{"compound": "CuSe₃O₉", "space_group": "Cc, No. 9", "method": "r²SCAN", "magnetization M [Bohr magnetons per atom]": 0.08}
{"compound": "LaCoGeSi", "space_group": "P2₁/m, No. 11", "method": "r²SCAN", "magnetization M [Bohr magnetons per atom]": 0.19}
{"compound": "Ti2Pt2GaAl", "space_group": "P-6m2", "method": "r²SCAN", "magnetization M [Bohr magnetons per atom]": 0.00}
{"compound": "Hg₂Co₂SF₆", "space_group": "Fd3̄m, No. 227", "method": "r2SCAN+U", "magnetization M [Bohr magnetons per atom]": 0.00}
{"compound": "Ca₃PuTe₄", "space_group": "P4/mmm, No. 123", "method": "r2SCAN+rVV10", "magnetization M [Bohr magnetons per atom]": 0.00}
{"compound": "BaNpO₃", "space_group": "Pm3̄m, No. 221", "method": "r²SCAN", "magnetization M [Bohr magnetons per atom]": 0.00}
{"compound": "Sc₃Co₂Ga₄", "space_group": "C2/m, No. 12", "method": "r²SCAN", "magnetization M [Bohr magnetons per atom]": 0.00}
{"compound": "CaMn₁₆O₃₂", "space_group": "Pm, No. 6", "method": "r2SCAN+U", "magnetization M [Bohr magnetons per atom]": 0.00}
{"compound": "Zr3Co6Si2", "space_group": "Im-3m", "method": "r²SCAN", "magnetization M [Bohr magnetons per atom]": 0.43}
{"compound": "angelellite (Fe₄O₃(AsO₄)₂)", "method": "r2SCAN+U", "magnetization M [Bohr magnetons per atom]": 0.00}
{"compound": "Y₂CoMnO₆", "space_group": "P2₁/c, No. 14", "method": "r2SCAN+U", "magnetization M [Bohr magnetons per atom]": 0.60}
{"compound": "PuOBr", "space_group": "P4/nmm", "method": "r2SCAN+U", "magnetization M [Bohr magnetons per atom]": 1.67}